Simulation summary

## MgHgS2 in Pmc21, (110) surface, 10.6 Å film
v2-sregTM results
VBM depth below vacuum: 6.18 eV

## TiNb2Mo6 in P-1, (010) surface, 13.3 Å film
HSE06 hybrid DFT results
calculated bandgap: 0.00 eV